First-principles data

Bi$_2$O$_7$Si$_2$ (C2/m) / BEEF-vdW / magnetic moment 0.0 Bohr magnetons per atom